Calculated properties

| Crystal | System | Functional | Remark | Pt 4f7/2 BE (vs. E_F, one-point calibration to experiment) [eV] | Pt 4f7/2 core-level shift with respect to the substrate line [eV] |
|---|---|---|---|---|---|
| clean Pt(111) surface | surface Pt atom (bonded to 9 Pt, and to N of the adsorbate; 0.1 Å above the adsorbate-free surface's top heavy atom; one of 2 alike) beside the adsorbed product of the step Hf(NMe2)4 → Hf(NMe2)3* + NMe2*, coverage 0.94 per nm² | RPBE ΔSCF on r2SCAN+rVV10 geometries | its lab check passed, but had no case like this; the program warned about the relaxation's electronic state; the product may have lower forms | 71.35 | 0.29 |